Computed values

## Ag₇Mg(P₂O₇)₄ [C2, no. 5]
r2SCAN meta-GGA results
average volume per atom: 12.3 Å³ per atom

## beta-gallium monoselenide
optB88-vdW results
net spin moment: 0.00 μ_B/atom

## Fe3Sn2 [R-3m]
DFT (PBEsol) results
crystallographic density Dx: 8.71 g/cm³
formation energy with respect to competing phases: 19 meV/atom
electronic density of states at the Fermi level N(EF): 0.52 per eV per atom

## Hf₂ZnSb₃ [P-4m2, no. 115], (001) facet
r2SCAN meta-GGA results
work function Φ: 4.61 eV

## SrLa₃MgAlO₈ [Amm2, no. 38]
HSE06 hybrid DFT results
calculated energy band gap: 4.17 eV

## Fe₂CoAl [Immm, no. 71], (112) facet
r2SCAN meta-GGA results
H₂O adsorption energy ΔE_ads in the molecular state from r2SCAN: -0.55 eV

## Mn₂GaO₄ [Imma, no. 74]
r2SCAN+U results
crystallographic density Dx: 5.25 g/cm³
formation energy with respect to competing phases: 21 meV/atom

## NbMnP [Pnma, no. 62], (112) facet
r2SCAN meta-GGA results
work function Φ: 4.18 eV

## LaNiGeH [P4/nmm, no. 129], (103) facet, non-spin-polarized
r2SCAN meta-GGA results
surface energy per unit area: 1.13 J/m2

## RhSbTe [P2₁3, no. 198]
HSE06 hybrid DFT results
calculated lowest direct bandgap: 1.00 eV
calculated band-gap energy (incl. SOC): 0.75 eV

## TiGeTe₆ [C2/m, no. 12], interstitial H (Hᵢ)
r2SCAN+rVV10, against HSE06's band edges results
ionization energy of the deepest defect level, measured from the nearer band edge: 0.11 eV
donor level below the CBM: 0.11 eV
acceptor CTL w.r.t. VBM: 0.45 eV
formation energy of H_i⁺ at the VBM: 1.30 eV

## Ag2AlBS4 [I-4]
r2SCAN meta-GGA results
remark: no self-trapped carrier was found
EST (hole): 0.00 eV